| compound | space group | system | theory | elastic constant C44 [GPa] |
|---|---|---|---|---|
| Mg-Li compound MgLi | Pm-3m | lattice fixed to that of MgAg | PBE | 33.26 |